Calculated properties

- C9H7N3 (P-1): rVV10 energy of formation 0.02 eV per atom
- TaRh2Co (Ama2): AM05 (remark: doubtful: it includes the strain energy of another functional's geometry) energy of formation -0.44 eV per atom
- C28H26Sn2 (P-1): r2SCAN+D3(BJ) energy of formation 0.04 eV per atom
- ordered Cd0.2Zn0.8S0.4Te0.6 (Cm): HSE energy of formation -0.69 eV per atom
- Fr4AuBr3 (Cmmm): r²SCAN energy of formation -1.60 eV per atom
- MnRhCoGe (F-43m): PET-OMat-S (machine-learned potential) energy of formation -0.32 eV per atom
- Sc2S2Te (Immm): GGA-PBEsol energy of formation -1.70 eV per atom
- Ag2UF6 (P-62m): GAM energy of formation -2.69 eV per atom
- CdPbPSb (I212121): GGA-PBEsol energy of formation 0.15 eV per atom
- BAl2P2As (P3m1): GGA-PBEsol energy of formation -0.26 eV per atom
- ZrSnPtS6 (P3m1): DFT-LDA (remark: doubtful: it includes the strain energy of another functional's geometry) energy of formation -0.90 eV per atom
- B2 VRu (Pm-3m): rev-vdW-DF2 energy of formation -0.22 eV per atom
- BaHfP2O8 (P-3m1): SCAN energy of formation -3.20 eV per atom
- Sn3S2Te4 (P3m1): DFT-LDA (remark: doubtful: it includes the strain energy of another functional's geometry) energy of formation -0.15 eV per atom
- KCaSbCl6 (P312): HSE energy of formation -1.72 eV per atom
- Cd2SnS3 (Immm): GGA-PBEsol energy of formation -0.52 eV per atom